Calculated properties

antiperovskite Ni3InN, (310) slab, NM calculation by DFT (r2SCAN) -> surface energy 1.4 J/m²
Pd3Pt5Au4 (P-1) by DFT-PBEsol -> mean atomic volume 16 Å^3/atom
L12 PtAu3 by DFT (r2SCAN) -> enthalpy of formation 0.0 eV/atom
TiSnO3 (R-3, #148), (0001) slab by DFT (r2SCAN) -> ionization potential (IP) 5.1 eV
Rb2ScHfO3N (Pmm2, #25) by r2SCAN+rVV10 -> B_0 113 GPa
LiLaPd6B (F-43m) by DFT (r2SCAN) -> mean atomic volume 16 Å^3/atom
WB2S4 (P3m1, #156) by r2SCAN+rVV10 -> density ρ 5.07 g/cm³, energy above the lowest-energy combination of other phases 14 meV/atom, cohesive energy 5.42 eV/atom
Rb4Nb4Mo3O14 (P-6, #174), point defect H_i by the study of a defect (r2SCAN, against HSE06's band edges) -> E_f(defect) at E_F = (E_V + E_C)/2 for the most favorable chemical potentials 2.20 eV